compound  case  functional  remark  result
O-terminated TiN(111) with 1 ML O on the sites of the next N layer and H on 1/3 of the O atoms  (dimethylamino)trimethylsilane adsorbed, 0.93 nm² cell  transition-state theory on optB88-vdW//r2SCAN+rVV10  not checked against measurements  activation energy of non-dissociative desorption at 250 °C (Arrhenius) 1.26 eV; log10(k_des/s⁻¹) for molecular desorption at 150 °C 3.3; log10(k_des/s⁻¹) for molecular desorption at 250 °C 6.2; log10(k_des/s⁻¹) for molecular desorption at 350 °C 8.1; log10(k_des/s⁻¹) for molecular desorption at 450 °C 9.5
amorphous Si2N2O with 1.7 NH2, 3.4 OH and 3.4 NH per nm²  reaction N-H* + HfCl4 → N-HfCl3* + HCl, 1.18 nm² cell  HSE06-D3(BJ)//r2SCAN+rVV10  not checked against measurements; its edge-sharing tetrahedra may be unusually reactive; one patch of a glass that a learned potential made; the slab has a lower form  final-state energy with products adsorbed, relative to reactants at infinite separation -0.71 eV; reaction energy from the separated reactants to the separated products -0.26 eV; product desorption energy 0.45 eV
the gas-phase dissociation RuClBr⁻ → RuCl⁻ + Br  -  ωB97M-V//ωB97X-D3(BJ)  not checked against measurements  D(0 K) 4.76 eV
HF-facilitated water attack on cluster-modeled SiO₂ (Si(OSiH₃)₂(OH)-OSiH₃) with Si-O bond rupture in an aqueous medium  3 further explicit waters, etchant at 1 mol/L, associative path  ωB97M-V/SMD//B3LYP-D4  this method missed its lab check  gas-phase electronic energy term in the Gibbs free energy barrier ΔG‡ at 25 °C 40.2 kJ/mol; ΔΔG‡_solv (continuum model, 25 °C) -20.6 kJ/mol; zero-point vibrational energy (ZPVE) contribution to the Gibbs energy of activation at 25 °C 2.3 kJ/mol; thermal correction to ΔH‡ at 25 °C (ZPE not included) -5.7 kJ/mol; −TΔS‡ at 25 °C 71.0 kJ/mol